Relaxed structures from a DFT study of a vacancy of Si next to interstitial H in ZrSiO4 (I41/amd)

They can include metastable forms, forms that only their symmetry keeps from distorting, and reference structures, such as a clean host or a free molecule. Many lattices were held, and may come from another functional. Learned potentials proposed many of the starting structures, and made any amorphous part.

A supercell with the defect (1 H, 64 O, 15 Si and 16 Zr atoms, charge -3), relaxed in r2SCAN:
96
Lattice="6.6228 6.6228 5.988 -6.6228 -6.6228 5.988 6.6228 -6.6228 -5.988" pbc="T T T"
O 6.623 -6.197 -4.788
Si 6.624 -5.009 -3.697
O 5.397 -5.015 -2.638
O 7.851 -5.015 -2.638
Zr 3.308 -4.977 -2.245
O 3.315 -9.507 -1.805
O 3.315 -7.038 -1.795
O 3.285 -2.879 -1.841
O 9.96 -2.879 -1.839
O 6.624 -2.916 -1.207
Si 3.311 -8.276 -0.757
Si 3.293 -1.655 -0.769
Si 9.953 -1.656 -0.767
Zr 6.624 -4.942 -0.729
O 4.53 -4.963 -0.314
O 2.1 -4.949 -0.323
O 4.53 -1.66 0.248
O 2.124 -8.27 0.344
O 4.54 -8.28 0.313
O 2.076 -1.659 0.296
O 8.716 -1.661 0.253
O 11.17 -1.66 0.296
Zr 0.002 -8.349 0.617
Si 3.312 -4.965 0.751
Zr 0 -1.64 0.764
Zr 6.621 -1.642 0.996
O -0.001 -6.191 1.167
O 6.624 -6.191 1.196
O 0.001 -3.753 1.177
O 6.626 -3.776 1.174
O 6.622 0.496 1.154
O 0 -10.38 1.296
O 3.315 -6.188 1.812
O 3.308 -3.761 1.825
O 3.31 0.46 1.822
O 9.938 0.46 1.823
Zr 3.293 -8.273 2.244
Si 0 -4.983 2.238
Zr 3.437 -1.651 2.217
Zr 9.809 -1.65 2.219
Si 6.624 -4.964 2.269
Si 6.623 1.679 2.251
O 5.327 -1.6 2.573
O 7.916 -1.589 2.579
O -1.235 -8.278 2.693
O 1.236 -8.278 2.693
O -1.225 -1.651 2.679
O 1.224 -1.652 2.678
O -1.222 -4.97 3.309
O 1.224 -4.971 3.308
O 5.393 -4.968 3.315
O 7.855 -4.969 3.316
O 5.402 1.667 3.316
O 7.846 1.667 3.314
Zr -3.322 -4.952 3.742
Zr 3.324 -4.952 3.742
Si 0 -1.657 3.733
Zr 3.317 1.645 3.743
Si 0.001 -8.285 3.756
H 6.675 -0.893 4.031
O -3.334 -7.052 4.15
O 3.334 -7.052 4.151
O 3.309 -2.885 4.184
O 3.309 -0.415 4.19
O 0 -7.038 4.793
O 0.001 -2.881 4.813
O 0.001 -0.443 4.829
O 6.625 3.737 4.796
O 6.638 -0.386 4.869
O 6.626 -2.94 4.988
Zr 0.001 -4.995 5.23
Si 3.316 -1.653 5.23
Zr 6.624 -4.841 5.276
Zr 6.624 1.643 5.253
O -4.514 -4.969 5.67
O -2.086 -4.957 5.663
O 2.087 -4.958 5.664
O 4.515 -4.969 5.669
O 2.095 1.659 5.673
O 4.525 1.671 5.665
O 2.087 -1.657 6.301
O 4.503 -1.644 6.329
Si -3.303 -4.958 6.736
Si 3.305 -4.959 6.736
Zr 0.002 -1.649 6.732
Si 3.313 1.658 6.738
O 0.001 -3.718 7.177
O -3.306 -3.74 7.805
O 3.308 -3.74 7.804
O 3.31 0.436 7.8
O 3.315 2.862 7.813
Zr 3.332 -1.65 8.23
O -1.218 -1.649 8.656
O 1.22 -1.649 8.656
Si 0.001 -1.643 9.74
O 0.001 -0.436 10.806

A supercell with the defect (1 H, 64 O, 15 Si and 16 Zr atoms, charge -3), relaxed in HSE06:
96
Lattice="6.6228 6.6228 5.988 -6.6228 -6.6228 5.988 6.6228 -6.6228 -5.988" pbc="T T T"
O 6.624 -6.195 -4.788
Si 6.624 -5.013 -3.691
O 5.399 -5.019 -2.63
O 7.849 -5.019 -2.63
Zr 3.307 -4.98 -2.245
O 3.313 -9.505 -1.809
O 3.312 -7.041 -1.8
O 3.282 -2.877 -1.849
O 9.965 -2.878 -1.847
O 6.624 -2.916 -1.207
Si 3.31 -8.277 -0.758
Si 3.288 -1.656 -0.774
Si 9.959 -1.656 -0.773
Zr 6.624 -4.94 -0.726
O 2.103 -4.95 -0.326
O 4.527 -4.963 -0.318
O 4.522 -1.661 0.245
O 8.725 -1.662 0.248
O 2.127 -8.271 0.348
O 4.536 -8.28 0.316
O 2.076 -1.66 0.296
O 11.17 -1.66 0.297
Zr 0.002 -8.351 0.624
Si 3.312 -4.966 0.75
Zr 0.001 -1.638 0.765
Zr 6.622 -1.64 0.993
O 6.623 0.5 1.15
O 0 -6.184 1.167
O 6.624 -6.187 1.193
O 0.001 -3.754 1.174
O 6.625 -3.779 1.17
O 0.001 -10.386 1.301
O 3.315 -6.185 1.816
O 3.31 -3.765 1.829
O 3.312 0.464 1.826
O 9.936 0.464 1.826
Zr 3.293 -8.273 2.241
Si 0.001 -4.978 2.241
Zr 3.44 -1.651 2.209
Zr 9.806 -1.65 2.21
Si 6.624 -4.963 2.269
Si 6.624 1.679 2.252
O 5.323 -1.599 2.551
O 7.921 -1.591 2.555
O -1.233 -8.279 2.69
O 1.235 -8.279 2.69
O -1.22 -1.651 2.674
O 1.22 -1.651 2.673
O -1.22 -4.967 3.314
O 1.221 -4.968 3.314
O 5.396 -4.966 3.32
O 7.852 -4.965 3.32
O 5.406 1.665 3.32
O 7.843 1.665 3.32
Zr 3.327 -4.95 3.742
Zr -3.325 -4.95 3.742
Si 0 -1.657 3.733
Zr 3.319 1.642 3.743
Si 0.001 -8.286 3.755
O -3.337 -7.055 4.142
O 3.338 -7.056 4.143
H 6.658 -0.883 4.05
O 3.312 -2.883 4.179
O 3.313 -0.418 4.186
O 0 -7.039 4.792
O 0.001 -2.878 4.818
O 0.001 -0.446 4.835
O 6.624 3.739 4.799
O 6.634 -0.383 4.888
O 6.624 -2.945 5.012
Zr 0.001 -4.997 5.229
Si 3.316 -1.653 5.229
Zr 6.624 -4.838 5.283
Zr 6.625 1.646 5.259
O -4.51 -4.968 5.666
O -2.088 -4.958 5.659
O 2.09 -4.959 5.659
O 4.512 -4.969 5.666
O 2.099 1.659 5.669
O 4.523 1.671 5.662
O 2.091 -1.657 6.303
O 4.5 -1.645 6.334
Si -3.301 -4.958 6.735
Si 3.303 -4.957 6.735
Zr 0.002 -1.649 6.732
Si 3.313 1.658 6.738
O 0.001 -3.721 7.174
O -3.305 -3.743 7.808
O 3.308 -3.743 7.807
O 3.31 0.439 7.804
O 3.314 2.859 7.817
Zr 3.332 -1.65 8.228
O -1.214 -1.649 8.651
O 1.216 -1.649 8.65
Si 0.001 -1.643 9.739
O 0.001 -0.441 10.811

A supercell with the defect (1 H, 64 O, 15 Si and 16 Zr atoms, charge -3), relaxed in PBEsol:
96
Lattice="6.6228 6.6228 5.988 -6.6228 -6.6228 5.988 6.6228 -6.6228 -5.988" pbc="T T T"
O 6.619 -6.2 -4.802
Si 6.621 -5.011 -3.698
O 5.392 -5.015 -2.627
O 7.852 -5.017 -2.629
Zr 3.307 -4.973 -2.244
O 3.283 -2.879 -1.853
O 3.309 -9.506 -1.817
O 3.316 -7.032 -1.801
O 9.951 -2.883 -1.843
O 6.62 -2.92 -1.197
Si 3.314 -8.276 -0.753
Si 3.287 -1.653 -0.769
Si 9.941 -1.658 -0.758
Zr 6.623 -4.944 -0.73
O 4.533 -4.96 -0.323
O 2.098 -4.943 -0.335
O 4.544 -8.282 0.327
O 2.07 -1.66 0.308
O 4.532 -1.656 0.254
O 8.702 -1.666 0.28
O 11.163 -1.66 0.313
O 2.126 -8.278 0.36
Zr 0.005 -8.35 0.612
Si 3.31 -4.964 0.752
Zr -0.006 -1.645 0.762
Zr 6.607 -1.64 0.998
O 6.61 0.494 1.142
O -0.01 -6.199 1.152
O 6.621 -6.193 1.185
O -0.004 -3.754 1.165
O 6.632 -3.772 1.166
O -0.003 -10.377 1.285
O 3.313 -6.192 1.824
O 3.303 -3.759 1.839
O 3.31 0.456 1.832
O 9.938 0.458 1.836
Zr 3.292 -8.275 2.249
Si -0.005 -4.987 2.235
Zr 3.431 -1.652 2.216
Zr 9.799 -1.646 2.229
Si 6.621 -4.965 2.27
Si 6.62 1.68 2.251
O 5.321 -1.622 2.565
O 7.897 -1.546 2.603
O -1.242 -8.277 2.681
O 1.235 -8.279 2.681
O 1.218 -1.654 2.663
O -1.239 -1.649 2.669
O -1.23 -4.971 3.319
O 1.221 -4.976 3.318
O 5.385 -4.97 3.326
O 7.853 -4.971 3.33
O 5.398 1.666 3.329
O 7.849 1.669 3.321
Zr -3.326 -4.953 3.743
Zr 3.319 -4.954 3.743
Si -0.008 -1.656 3.731
Zr 3.315 1.645 3.743
Si -0.004 -8.286 3.755
H 6.889 -0.897 4.012
O 3.321 -7.052 4.148
O -3.34 -7.048 4.138
O 3.301 -2.89 4.173
O 3.304 -0.414 4.174
O -0.003 -7.036 4.805
O -0.003 -2.883 4.823
O -0.002 -0.44 4.839
O 6.625 3.731 4.809
O 6.704 -0.391 4.86
O 6.629 -2.938 4.988
Zr -0.003 -4.993 5.229
Si 3.315 -1.652 5.227
Zr 6.625 1.631 5.249
Zr 6.62 -4.84 5.276
O -4.52 -4.968 5.66
O -2.088 -4.953 5.65
O 2.08 -4.959 5.655
O 4.514 -4.969 5.657
O 2.092 1.658 5.661
O 4.527 1.665 5.654
O 2.086 -1.656 6.312
O 4.509 -1.635 6.333
Si -3.305 -4.958 6.736
Si 3.302 -4.958 6.736
Zr 0.002 -1.648 6.733
Si 3.311 1.661 6.739
O -0.002 -3.716 7.164
O -3.305 -3.739 7.82
O 3.308 -3.735 7.813
O 3.306 0.436 7.813
O 3.306 2.869 7.825
Zr 3.33 -1.648 8.228
O -1.224 -1.651 8.649
O 1.22 -1.649 8.645
Si -0.001 -1.645 9.742
O -0.004 -0.435 10.82

A supercell with the defect (1 H, 64 O, 15 Si and 16 Zr atoms, charge -3), relaxed in RPBE:
96
Lattice="6.6228 6.6228 5.988 -6.6228 -6.6228 5.988 6.6228 -6.6228 -5.988" pbc="T T T"
O 6.619 -6.201 -4.794
Si 6.622 -5.008 -3.702
O 5.389 -5.013 -2.64
O 7.856 -5.014 -2.642
Zr 3.308 -4.972 -2.244
O 3.31 -9.51 -1.807
O 3.318 -7.028 -1.791
O 3.287 -2.883 -1.841
O 9.946 -2.887 -1.831
O 6.62 -2.924 -1.207
Si 3.316 -8.275 -0.753
Si 3.29 -1.653 -0.766
Si 9.935 -1.657 -0.754
Zr 6.624 -4.941 -0.731
O 4.538 -4.959 -0.314
O 2.094 -4.945 -0.326
O 2.121 -8.276 0.349
O 4.549 -8.282 0.318
O 2.068 -1.659 0.3
O 4.539 -1.657 0.252
O 8.693 -1.666 0.276
O 11.164 -1.66 0.306
Zr 0.004 -8.351 0.598
Si 3.311 -4.965 0.751
Zr -0.007 -1.643 0.764
Zr 6.605 -1.642 1.016
O -0.01 -6.206 1.156
O 6.622 -6.198 1.194
O -0.003 -3.751 1.174
O 6.633 -3.769 1.175
O 6.611 0.489 1.154
O -0.002 -10.369 1.287
O 3.315 -6.196 1.815
O 3.3 -3.756 1.829
O 3.312 0.452 1.823
O 9.937 0.454 1.827
Si -0.004 -4.99 2.232
Zr 3.433 -1.652 2.218
Zr 9.795 -1.647 2.231
Zr 3.288 -8.274 2.251
Si 6.622 -4.966 2.269
Si 6.621 1.682 2.25
O 5.321 -1.629 2.592
O 7.897 -1.56 2.627
O -1.246 -8.276 2.688
O 1.238 -8.277 2.688
O 1.223 -1.654 2.672
O -1.243 -1.65 2.678
O -1.233 -4.974 3.307
O 1.226 -4.98 3.306
O 5.382 -4.968 3.316
O 7.858 -4.969 3.32
O 5.395 1.668 3.319
O 7.854 1.672 3.311
Zr -3.325 -4.952 3.743
Zr 3.319 -4.954 3.743
Si -0.007 -1.657 3.73
Zr 3.316 1.645 3.743
Si -0.004 -8.286 3.754
H 6.886 -0.885 4.004
O -3.336 -7.043 4.151
O 3.317 -7.048 4.159
O 3.3 -2.894 4.183
O 3.302 -0.41 4.182
O -0.004 -7.033 4.795
O -0.002 -2.889 4.812
O -0.001 -0.435 4.829
O 6.696 -0.388 4.841
O 6.624 3.729 4.801
O 6.627 -2.936 4.961
Zr -0.003 -4.998 5.226
Si 3.313 -1.652 5.226
Zr 6.625 1.632 5.248
Zr 6.621 -4.836 5.273
O -4.523 -4.968 5.67
O -2.083 -4.952 5.659
O 2.076 -4.96 5.664
O 4.519 -4.971 5.666
O 2.088 1.657 5.67
O 4.531 1.664 5.663
O 2.082 -1.655 6.304
O 4.513 -1.632 6.321
Si -3.304 -4.957 6.736
Si 3.302 -4.959 6.736
Zr 0.002 -1.648 6.732
Si 3.311 1.66 6.739
O -0.001 -3.711 7.172
O -3.305 -3.735 7.811
O 3.311 -3.731 7.803
O 3.305 0.432 7.804
O 3.309 2.872 7.815
Zr 3.333 -1.647 8.23
O -1.228 -1.651 8.659
O 1.225 -1.648 8.655
Si -0.001 -1.643 9.743
O -0.004 -0.427 10.81
